DFT results

## Ni₂PdRu [P4/mmm]
r2SCAN-L results
remark: doubtful: a missing or small moment may come from starting with too little spin, or none
formation energy: 0.22 eV per atom

## B₂PSb [R3m], +3% biaxial strain in the (0001) plane
r²SCAN results
εzz (z normal to the (0001) plane): -0.664 %

## Zr₄C₂TeSe [P6̄m2]
AM05 results
calculated energy gap: 0.00 eV

## Sn₂Sb₂Te₂Se₃ [Cm]
GGA-PBEsol results
bulk elastic modulus: 38 GPa

## K₂RbFrOI₂ [I4mm]
HSE results
CBM effective mass: 0.34 m_0

## ZrHf₂SSe₅ [Cm], -1% biaxial strain in the (001) plane
HSE06+D3 results
remark: without LO-TO splitting
highest phonon wavenumber at q = 0 (without LO–TO splitting): 305 cm-1

## Al₂Ga₂P₂BiSb [Pmm2]
LAK results
atomic volume: 26.2 Å³/atom

## Ca₂YSbO₆ [R3]
SevenNet-0 (machine-learned potential) results
minimum optical phonon frequency ω_min at the Γ point (imaginary modes negative): 148.6 cm-1

## InGeTe₃ [P3̄1m]
rVV10 results
formation energy: -0.07 eV per atom

## AlGa2PAs2 [I-4m2]
SevenNet-l3i5 (machine-learned potential) results
formation energy: -0.43 eV per atom

## AuGaSr₂N [P4/mmm]
GGA-PBEsol results
mean density of states in a window of roughly ±0.2 eV centred on EF: 0.486 states/eV per atom
arithmetic mean of the Voigt and Reuss shear moduli: 31.28 GPa
E_Hill: 79.55 GPa
elastic constant C11: 109.3 GPa
elastic constant C12: 23.26 GPa
elastic constant C13: 35.16 GPa

## AlAsSiSe [P3m1]
PET-MAD-S 1.6+D3(BJ) (machine-learned potential) results
remark: without LO-TO splitting
highest phonon wavenumber at q = 0 (without LO–TO splitting): 492 cm-1